Calculated properties

| formula | system | method | remark | surface energy γ [J/m2] |
|---|---|---|---|---|
| wolframite nickel(II) tungstate(001) surface | 4.9 Å thin film | SevenNet-l3i5 (machine-learned potential) | not the ground state | 1.09 |